Within r²SCAN+rVV10, IrIn₃ (No. 136) is found to have a ΔH_f of -0.2 eV per atom. Within r²SCAN+U, Ca₃Cr₂Ti₃O₁₂ (No. 230) is found to have a ΔH_f of -3.2 eV per atom. Ti8CO4 (P-4m2) was studied in r2SCAN, where its ΔH_f equals -1.9 eV per atom. Within r2SCAN, NiGaF₆ (No. 148) is found to have a ΔH_f of -2.4 eV per atom. Measurements on SrSiO3 (C2/c) find a formation enthalpy of -371.2 kcal/mol (single crystal, 298 K). Within HSEsol, pseudowollastonite-type strontium metasilicate is found to have a ΔH_f of -3.2 eV per atom. Within r2SCAN, Ba₆Ge₅N₂ (No. 59) is found to have a ΔH_f of -0.7 eV per atom. Within r2SCAN, Hf₃PN (No. 63) is found to have a ΔH_f of -1.5 eV per atom. Within r2SCAN, CsAu2In5 (Immm) is found to have a ΔH_f of -0.3 eV per atom. Within r2SCAN, La₆BO₆N₃ (No. 63) is found to have a ΔH_f of -2.9 eV per atom. Ta₃CAs (No. 63) (spin polarization neglected) was studied in r2SCAN, where its ΔH_f equals -0.6 eV per atom. beta-LuAlB₄ was studied in r2SCAN, where its ΔH_f equals -0.5 eV per atom. Within r2SCAN, AgIn2AsS2 (I-4m2) is found to have a ΔH_f of -0.5 eV per atom. chalcopyrite lithium gallium ditelluride was studied in r2SCAN, where its ΔH_f equals -0.7 eV per atom. Within r2SCAN, U₁₆Co₂₄Si₇ (No. 164) (spin polarization neglected) is found to have a ΔH_f of -0.3 eV per atom. MgZrMo3O12 (Pna21) was studied in r2SCAN, where its ΔH_f equals -2.5 eV per atom. Zr₆FeAl₂ (No. 189) was studied in r2SCAN, where its ΔH_f equals -0.3 eV per atom. Within r²SCAN+rVV10, Cu2GeTe2Se (Imm2) is found to have a ΔH_f of -0.1 eV per atom. Within r2SCAN, Ni₁₅CuSi₂₄ (No. 156) is found to have a ΔH_f of -0.4 eV per atom. In the lab, AlSb (F-43m) shows a formation enthalpy of -12.034 kcal/mol (298 K). B3 aluminium antimonide was studied in r²SCANh, where its ΔH_f equals -0.3 eV per atom. Na2VO3 (Pnma) was studied in r2SCAN, where its ΔH_f equals -2.3 eV per atom. Cu2MgSnS4 (I-42m) was studied in HSE06, where its ΔH_f equals -0.7 eV per atom. Within r2SCAN, VFeH (No. 51) is found to have a ΔH_f of -0.1 eV per atom. Within r²SCAN+rVV10, Bi₃InO₆ (No. 206) is found to have a ΔH_f of -1.4 eV per atom. CsCaP (No. 129) was studied in r2SCAN, where its ΔH_f equals -1.0 eV per atom.